Simulation summary

monoclinic Al5 Co1 Ir1 Ta1 (P2, monoclinic), ordered Pmm2 structure | r2SCAN+rVV10 | volume 14 A^3/atom